Calculated properties

PbGe3Sn2S2Se4 (Amm2) was studied in DFT-PBEsol, where its electron band mass equals 0.25 m₀.
Ba2Al3InO8 (P3) was studied in DFT-r2SCAN, where its electron band mass equals 0.49 m₀.
Within DFT-r2SCAN, LiGaC (F-43m) is found to have an electron band mass of 0.29 m₀.
RbNaZn2P2 (P-3m1) was studied in DFT-PBEsol, where its electron band mass equals 0.14 m₀.
Cs3VO4 (Imm2) was studied in SG4, where its electron band mass equals 0.67 m₀.
Within DFT-PBEsol, Ra3Sr3Te2O4 (P-1) is found to have an electron band mass of 0.26 m₀.
Li2TeBr6 (P-31m) was studied in r2SCAN+D3(BJ) (remark: doubtful), where its electron band mass equals 0.73 m₀.
LiBeP (P4/nmm) (+1.5% [001] uniaxial strain, lateral dimensions fixed) was studied in mBJ, where its electron band mass equals 0.35 m₀.
Within DFT-PBEsol, BeCd3TeSe3 (R3m) is found to have an electron band mass of 0.10 m₀.
ordered Mg0.5Zn0.25Cd0.25Te (Pm) was studied in DFT-r2SCAN, where its electron band mass equals 0.17 m₀.
Ga2BAs2Sb (Imm2) was studied in r2SCAN-L, where its electron band mass equals 0.18 m₀.
Within mBEEF, KBaSb (P63/mmc) is found to have an electron band mass of 0.36 m₀.